First-principles data

Formula  System  Method  Remark  Result
Si(100)-(2×1), with one F on each dimer atom  surface Si atom (bonded to 3 Si, and to N of the adsorbate; 1.4 Å below the adsorbate-free surface's top heavy atom) beside reacted HfCp(NMe2)3 (split into C9H17FHfN2 (with F from the slab, with no bond to the surface) and C2H6N (on Si)), coverage 0.85 per nm²  r2SCAN ΔSCF on r2SCAN+rVV10 geometries  its lab check passed, but had no case like this; other products may be lower  initial-state contribution to the Si 2p3/2 core-level shift relative to the substrate peak 0.07 eV
adsorbate-free Cu (111) facet  Si atom (bonded to 3 N and C) of intact adsorbed SiMe(NMe2)3, surface coverage 1.14 nm⁻²  r2SCAN ΔSCF on r2SCAN+rVV10 geometries  not checked against measurements  initial-state part of the Si 2p3/2 shift (relative to Si bonded to 3 N and C in gaseous SiMe(NMe2)3, after adding the adsorbate-free surface's work function) 2.55 eV